DFT-LDA predicts that a (001) film of Rh3Ni4 (about 12 Å thick ({100} on the underlying cubic axes), with Ru for the outermost Rh) has a vacuum work function of 5.52 eV.

mBEEF gives a (001)-oriented tetragonal Pd2Au2Al surface (I4/mmm) (9.0 Å thick) a vacuum work function of 5.13 eV.

DFT (PBEsol) predicts that a (0001)-oriented rhombohedral V2Mo2Al3 surface (R-3m) (18.4 Å thick) has a vacuum work function of 4.35 eV.

r2SCAN meta-GGA predicts that the (100) surface of SrRuRhP2 (I-4m2) (7.9 Å film) has a vacuum work function of 4.22 eV.

DFT (PBEsol) predicts that a (10-10) slab of AuPd2InSn2 (slab thickness of about 12 Å, indexed in the ordered cell, Sn atoms nearest the surface replaced with Cu) has a vacuum work function of 4.64 eV.

DFT (PBEsol) predicts that a (001) slab of CoCr2Te4 (slab thickness of about 12 Å, indexed in the ordered cell, Te atoms nearest the surface replaced with S) has a vacuum work function of 4.80 eV.

HSE06 hybrid DFT gives the (10-11) surface of Hf10Ga6C (P-31m) (8.7 Å film) a vacuum work function of 3.55 eV.

DFT (PBEsol) predicts that a (11-20)-oriented trigonal Y2Cu2GeSn surface (P3m1) (8.7 Å thick) has a vacuum work function of 3.79 eV.

HISS predicts that a (0001)-oriented hexagonal Ba3RuN3 surface (P63/m) (5.5 Å thick) has a vacuum work function of 2.30 eV.

BLYP gives a (10-10)-oriented trigonal AgCuAl3 surface (P-3m1) (11.0 Å thick) a vacuum work function of 3.91 eV.

optPBE-vdW gives a (11-20)-oriented hexagonal Sc2GeN surface (P63/mmc) (8.0 Å thick) a vacuum work function of 3.26 eV.

optB88-vdW predicts that a (110)-oriented monoclinic Ti3Se4 surface (C2/m) (10.0 Å thick) has a vacuum work function of 4.77 eV.

HSE12 gives a (110)-oriented tetragonal RhPdZnGa surface (P4mm) (6.4 Å thick) a vacuum work function of 4.57 eV.

r2SCAN meta-GGA gives the (001) surface of Ni2AuCu8 (C2/m) (11.0 Å film) a vacuum work function of 4.43 eV.

HSE06 hybrid DFT gives a (100)-oriented tetragonal Pt4Ni5 surface (I4/mmm) (15.6 Å thick) (remark: doubtful: the cells may be in different spin or electronic states, so their differences needn't come from the stated change) a vacuum work function of 4.57 eV.

HISS predicts that a (100)-oriented tetragonal CaRhSi surface (P4/nmm) (10.2 Å thick) has a vacuum work function of 3.47 eV.